Simulation summary

Formula & Space group & Case & Functional & Remark & DOS near E$_F$ (about ±0.4 eV) [states/eV per atom] \\
\hline
La$_2$Pd$_6$Zn & P$\bar{3}$m1 & neutral Pd vacancy, 27 atoms per supercell & GGA-PBEsol & - & 0.276 \\
ScTi2InC & P2/m & Ta substituting for Sc, 1 in 6 & r²SCAN & - & 0.654 \\
HfTiSe3Te & P3m1 & - & r2SCAN+D3(BJ) & doubtful & 0.340 \\
YZr$_2$Pd$_9$ & P4/mmm & neutral Pd vacancy (site 2 of 4), 24 atoms per supercell & optB88-vdW & - & 0.149 \\
Pd2AgCu5 & I4/mmm & neutral Ag vacancy, 32-atom cell & DFT-LDA & - & 0.378 \\
TiIrP & Pnma & neutral P-on-Ti antisite defect, 24 atoms per supercell & GGA-PBEsol & - & 0.423 \\
LiIr$_2$AgO$_6$ & R3 & neutral Ir vacancy (site 1 of 2), 40 atoms per supercell & r²SCAN & - & 0.583 \\
V$_3$Fe & Pm$\bar{3}$n & Co-on-Fe substitution, site fraction 1/8 & r²SCAN & - & 0.774 \\
delafossite RhPdO$_2$ & - & neutral O vacancy, 28 atoms per supercell & HSE12s & - & 0.104 \\
Ta2NbNi3Al6 & Cm & - & HISS & - & 0.429 \\
Sc2RhGeSi & C2/m & neutral Ge vacancy, 30-atom cell & vdW-DF3-opt2 & - & 0.671 \\
alpha-titanium & P6$_3$/mmc & substitutional La dopant, site fraction 1/36 & GGA-PBEsol & - & 1.325 \\